## ZnO in P63mc, 1/3[1-100](0001) slip, glide-set plane, n-type with a carrier density of 10×10²⁰ cm^-3
LDA on r2SCAN geometries results
remark: not checked against measurements
unstable stacking-fault energy, relaxed only along the normal: 1054 mJ/m²
GSFE at full slip (normal relaxation only): 41.9 mJ/m²

## BN in F-43m, 1/2[1-10](111) slip, shuffle set, n = 10×10²⁰ cm⁻³
LDA on r2SCAN geometries results
remark: not checked against measurements
unstable stacking-fault energy, relaxed only along the normal: 6788 mJ/m²

## Cu3Au in Pm-3m, slip by 1/2[1-10] on (111), between atomic planes 2.09 Å apart, under 3% compressive strain along the plane's normal, counting the work against that constant stress
RPBE on r2SCAN geometries results
remark: not checked against measurements
γ_usf, relaxed parallel as well as perpendicular to the slip plane: 319 mJ/m²

## V in Im-3m, slip by 1/2[1-11] on (110), under 2% tensile biaxial strain in the plane
RPBE on r2SCAN geometries results
remark: not checked against measurements
unstable stacking-fault energy, relaxed only along the normal: 709 mJ/m²

## AlAs in F-43m, 1/2[1-10](111) slip, shuffle set
LDA on r2SCAN geometries results
remark: not checked against measurements
unstable stacking-fault energy, relaxed only along the normal: 1064 mJ/m²

## GeO2 in P42/mnm, slip along [001] on the (010) plane, interplanar spacing 0.49 Å at the slip plane
r2SCAN results
remark: not checked against measurements; the crystal came apart on this path, so it's no barrier to slip
γ_usf, relaxed parallel as well as perpendicular to the slip plane: 2280 mJ/m²
fractional slip displacement at the energy maximum, with lateral as well as normal relaxation: 0.5

## MoSi2 in I4/mmm, slip by [100] on (011), between atomic planes 0.98 Å apart
LDA on r2SCAN geometries results
remark: not checked against measurements
unstable stacking-fault energy, relaxed only along the normal: 2091 mJ/m²

## Ru in Fm-3m, 1/6[11-2](111) slip, generalized planar fault energy path for twinning, starting from an existing ISF, slip on the adjacent plane
r2SCAN results
remark: not checked against measurements
γ_usf above the defect-free crystal, relaxed only along the plane normal: 187 mJ/m²
fractional slip displacement at the energy maximum, relaxed only along the plane normal: 0.53
ideal shear strength (atoms relaxed only normal to the slip plane): 15.65 GPa
GSFE at full slip relative to the perfect crystal, out-of-plane relaxation only: -427 mJ/m²

## ZnSe in F-43m, slip by 1/2[1-10] on (111), in the shuffle set, under 3% tensile strain along the plane's normal, counting the work against that constant stress
LDA on r2SCAN geometries results
remark: not checked against measurements
γ_usf, relaxed parallel as well as perpendicular to the slip plane: 791 mJ/m²

## InSb in F-43m, 1/2[1-10](111) slip, shuffle set, normal strain of −3% (negative = compressive), energies as enthalpies at that constant normal stress
r2SCAN results
remark: not checked against measurements
unstable stacking-fault energy, relaxed only along the normal: 730 mJ/m²
fractional slip displacement at the energy maximum, relaxed only along the plane normal: 0.5
ideal shear strength (atoms relaxed only normal to the slip plane): 5.46 GPa

## CdTe in F-43m, 1/6[11-2](111) slip, glide set, p = 2×10²⁰ cm⁻³
LDA on r2SCAN geometries results
remark: not checked against measurements
unstable stacking-fault energy, relaxed only along the normal: 569 mJ/m²
GSFE at full slip (normal relaxation only): 14.2 mJ/m²

## GaSb in F-43m, 1/2[1-10](111) slip, shuffle set, free-hole concentration of 2×10²⁰ cm⁻³
PBEsol on r2SCAN geometries results
remark: not checked against measurements
γ_usf, relaxed parallel as well as perpendicular to the slip plane: 801 mJ/m²

## Ga2O3 in R-3c, 1/3[11-20](0001) slip, interplanar spacing 0.59 Å at the slip plane
LDA on r2SCAN geometries results
remark: not checked against measurements
unstable stacking-fault energy, relaxed only along the normal: 2803 mJ/m²

## NiGa in Pm-3m, slip by [001] on (110)
PBEsol on r2SCAN geometries results
remark: not checked against measurements
unstable stacking-fault energy, relaxed only along the normal: 745 mJ/m²

## Y in P63/mmc, 1/3[-12-10](10-11) slip
RPBE on r2SCAN geometries results
remark: not checked against measurements
unstable stacking-fault energy, relaxed only along the normal: 420 mJ/m²

## CuAl2 in I4/mcm, slip along [001] on the (110) plane, interplanar spacing 1.35 Å at the slip plane
LDA on r2SCAN geometries results
remark: not checked against measurements
unstable stacking-fault energy, relaxed only along the normal: 766 mJ/m²

## SiC in P63mc, 1/3[-1-123](11-22) slip, interplanar spacing 0.99 Å at the slip plane
PBEsol on r2SCAN geometries results
remark: not checked against measurements
γ_usf, relaxed parallel as well as perpendicular to the slip plane: 4866 mJ/m²

## InP in F-43m, 1/6[11-2](111) slip, slip between the narrowly spaced planes (glide set), 3% out-of-plane tension, p–V-type work against that constant normal stress counted
LDA on r2SCAN geometries results
remark: not checked against measurements
unstable stacking-fault energy, relaxed only along the normal: 1063 mJ/m²
GSFE at full slip (normal relaxation only): 23.3 mJ/m²

## InN in P63mc, 1/3[-12-10](10-10) slip, for the 2.05 Å interplanar gap, with 10×10²⁰ conduction electrons per cubic centimetre
r2SCAN results
remark: not checked against measurements
unstable stacking-fault energy, relaxed only along the normal: 1471 mJ/m²
fractional slip displacement at the energy maximum, relaxed only along the plane normal: 0.5
ideal shear strength (atoms relaxed only normal to the slip plane): 13.61 GPa

## CoAl in Pm-3m, slip by [001] on (100)
PBEsol on r2SCAN geometries results
remark: not checked against measurements
unstable stacking-fault energy, relaxed only along the normal: 2276 mJ/m²

## Cu3Pd in Pm-3m, 1/2[1-10](111) slip, interplanar spacing 2.12 Å at the slip plane
RPBE on r2SCAN geometries results
remark: not checked against measurements
γ_usf, relaxed parallel as well as perpendicular to the slip plane: 222 mJ/m²

## Ag in Fm-3m, 1/6[11-2](111) slip, εzz = −3% (z ∥ plane normal), enthalpy at the corresponding fixed σzz
r2SCAN results
remark: not checked against measurements
unstable stacking-fault energy, relaxed only along the normal: 143 mJ/m²
fractional slip displacement at the energy maximum, relaxed only along the plane normal: 0.52
ideal shear strength (atoms relaxed only normal to the slip plane): 2.60 GPa
GSFE at full slip (normal relaxation only): 27.8 mJ/m²

## NiAl in Pm-3m, slip along [001] on the (110) plane, ε⊥ = +3% (tension positive), energies as enthalpies at the resulting constant normal stress
RPBE on r2SCAN geometries results
remark: not checked against measurements
γ_usf, relaxed parallel as well as perpendicular to the slip plane: 516 mJ/m²

## Cu3Pt in Pm-3m, 1/2[1-10](111) slip, interplanar spacing 2.13 Å at the slip plane
LDA on r2SCAN geometries results
remark: not checked against measurements
γ_usf, relaxed parallel as well as perpendicular to the slip plane: 326 mJ/m²